DFT results

BaGdO3(10-10) (R-3c) (3.6 Å thick film) was studied in PBEsol, where its magnetic moment equals 1.20 μB per atom. Within HSE12s, KTi3O6 (P21/m) is found to have a magnetic moment of 0.10 μB per atom. Within r²SCAN, USiSe (I4/mmm) is found to have a magnetic moment of 0.68 μB per atom. MnNi3Ga2 (P-3m1) was studied in LDA, where its magnetic moment equals 0.66 μB per atom.